{"compound": "amorphous Si61Y39 oxynitride with 57% N", "method": "r2SCAN+rVV10", "remark": "a learned potential made the glass; this method failed its lab check; its conductivities tend to be low", "κ_AF(300 K) [W m⁻¹ K⁻¹]": 0.843, "thermal diffusivity coefficient at 300 K [mm²/s]": 0.400}
{"compound": "a-Si0.75Zr0.25O0.58N0.947", "method": "r2SCAN+rVV10", "remark": "a learned potential made the glass; this method failed its lab check; its conductivities tend to be low", "κ_AF(300 K) [W m⁻¹ K⁻¹]": 0.967, "thermal diffusivity coefficient at 300 K [mm²/s]": 0.464}
{"compound": "amorphous 50.4Ta2O5·49.6BaO", "method": "r2SCAN+rVV10", "remark": "a learned potential made the glass; this method failed its lab check; its conductivities tend to be low", "κ_AF(300 K) [W m⁻¹ K⁻¹]": 0.498, "thermal diffusivity coefficient at 300 K [mm²/s]": 0.251}
{"compound": "a-Hf0.67Zr0.33O1.607N0.262", "method": "r2SCAN+rVV10", "remark": "a learned potential made the glass; this method failed its lab check; its conductivities tend to be low", "κ_AF(300 K) [W m⁻¹ K⁻¹]": 0.867, "thermal diffusivity coefficient at 300 K [mm²/s]": 0.344}
{"compound": "a-Sn8Ge39Te53", "method": "r2SCAN+rVV10", "remark": "a learned potential made the glass; this method failed its lab check; its conductivities tend to be low", "κ_AF(300 K) [W m⁻¹ K⁻¹]": 0.163, "thermal diffusivity coefficient at 300 K [mm²/s]": 0.126}
{"compound": "a-(HfO2)0.87(ZrO2)0.13", "method": "r2SCAN+rVV10", "remark": "a learned potential made the glass; this method failed its lab check; its conductivities tend to be low", "κ_AF(300 K) [W m⁻¹ K⁻¹]": 0.867, "thermal diffusivity coefficient at 300 K [mm²/s]": 0.341}
{"compound": "a-Ge17S83", "method": "r2SCAN+rVV10", "remark": "a learned potential made the glass; this method failed its lab check; its conductivities tend to be low", "κ_AF(300 K) [W m⁻¹ K⁻¹]": 0.162, "thermal diffusivity coefficient at 300 K [mm²/s]": 0.123}
{"compound": "amorphous Sn41Zn34Ga25 oxide", "method": "r2SCAN+rVV10", "remark": "a learned potential made the glass; this method failed its lab check; its conductivities tend to be low", "κ_AF(300 K) [W m⁻¹ K⁻¹]": 0.830, "thermal diffusivity coefficient at 300 K [mm²/s]": 0.319}
{"compound": "amorphous 67HfO2·25ZrO2·8ZnO", "method": "r2SCAN+rVV10", "remark": "a learned potential made the glass; this method failed its lab check; its conductivities tend to be low", "κ_AF(300 K) [W m⁻¹ K⁻¹]": 0.865, "thermal diffusivity coefficient at 300 K [mm²/s]": 0.341}
{"compound": "amorphous Zr53Ti47 oxide", "method": "r2SCAN+rVV10", "remark": "a learned potential made the glass; this method failed its lab check; its conductivities tend to be low", "κ_AF(300 K) [W m⁻¹ K⁻¹]": 1.05, "thermal diffusivity coefficient at 300 K [mm²/s]": 0.410}
{"compound": "a-Si0.78B0.22O0.42N0.98", "method": "r2SCAN+rVV10", "remark": "a learned potential made the glass; this method failed its lab check; its conductivities tend to be low", "κ_AF(300 K) [W m⁻¹ K⁻¹]": 1.22, "thermal diffusivity coefficient at 300 K [mm²/s]": 0.614}
{"compound": "amorphous Ga27Si19Sb8Te46", "method": "r2SCAN+rVV10", "remark": "a learned potential made the glass; this method failed its lab check; its conductivities tend to be low", "κ_AF(300 K) [W m⁻¹ K⁻¹]": 0.157, "thermal diffusivity coefficient at 300 K [mm²/s]": 0.124}